{"compound": "Ti2NbAl5", "space_group": "I4/mmm, #139", "method": "PET-OMat-S (machine-learned potential)", "V/N [Å^3/atom]": 16}
{"compound": "Zr2Ti2C3", "space_group": "C2/m, #12", "method": "r²SCAN+rVV10", "V/N [Å^3/atom]": 13}
{"compound": "MoPd8", "space_group": "I4/mmm, #139", "method": "MEAM (force field)", "V/N [Å^3/atom]": 15}
{"compound": "BaMn2C2", "space_group": "I4/mmm", "method": "DFT (PBEsol)", "V/N [Å^3/atom]": 14}